Computed values

We ran PBEsol on MgZnSSe (R3m) (remark: without LO-TO splitting) and found that its highest zone-center phonon is 346 cm-1.
When bcc antimony is calculated with SCAN, the density of states within about 0.2 eV of the Fermi level is 0.587 states/eV per atom and the mean Fermi velocity is 14.90 10⁵ m/s.
We ran rev-vdW-DF2 on La2GeBr2 (P-3m1) (+1.12% shear strain between [1-100] and [11-20]) and found that its calculated smallest direct gap is 0.359 eV.
When InSnCu2 (P-3m1) (75% unlike-species pairs, P-3m1 ordering) is calculated with HSE06, the calculated band gap is 0.00 eV.
When MnAlPb (P4/nmm) is calculated with LDA (remark: doubtful), the magnetocrystalline anisotropy (positive for an easy axis) is 0.271 meV/atom, the magnetocrystalline anisotropy per volume (positive for an easy axis) is 2.513 MJ/m³ and the orbital moment of the most magnetic element is 0.048 μB.
We ran r2SCAN on In2Al3As3Bi2 (Imm2) (remark: doubtful: the gap is so narrow that the bands may be crossed or inverted) and found that its calculated band gap is 0.02 eV.
When Cs3Na6SbAs2O12 (I222) is calculated with PBEsol, the formation energy is -1.70 eV/atom.
When MnIr2Ge (Fm-3m) (constrained to the ZnIr2Ge lattice) is calculated with TM, the density of states within about 0.2 eV of the Fermi level is 0.364 states/eV per atom, the mean Fermi velocity is 4.373 10⁵ m/s, the spin polarisation near the Fermi level is 73.00 % and the largest spin moment on one atom is 3.640 μB.
We ran PET-OMAD-S (machine-learned potential) on V7Ag (I4/mmm) and found that its bulk modulus is 171 GPa.
We ran PBEsol on RhAu (I41/amd) and found that its volume is 15.5 Å³/atom.
When Cu2O (Pn-3m) is calculated with BLYP, the calculated band gap is 0.64 eV. Experimentally, Cu2O (Pn-3m) has a band gap of 2.17 eV (cuprite).
When CsKMoBr6 (F-43m) is calculated with LDA+U, the density of states within about 0.2 eV of the Fermi level is 0.522 states/eV per atom, the spin polarisation near the Fermi level is 99.91 % and the largest spin moment on one atom is 1.317 μB.
We ran HSE06 on Y2P (P4/nmm) and found that its bulk modulus is 78 GPa.
When Mg3Y3Au2Cu (P-62m) ((11-20) biaxial strain, ε = +2.4%) is calculated with r2SCAN, the lattice constant a is 7.674 Å, the lattice constant c is 4.103 Å, the density is 6.491 g/cm³, the mean distance to the nearest neighbour is 2.865 Å, the shortest distance from Cu to its first shell of neighbours is 2.706 Å and the longest distance from Cu to its first shell of neighbours is 2.755 Å.
When Nb2WMo4 (Fmm2) is calculated with v2-sregTM, the calculated band gap is 0.00 eV.
When NiBiNO (P4/nmm) is calculated with PET-OMat-S (machine-learned potential), the elastic constant C11 is 193.4 GPa, the elastic constant C12 is 110.9 GPa, the elastic constant C13 is 53.54 GPa, the elastic constant C33 is 141.5 GPa and the elastic constant C44 is -0.37 GPa.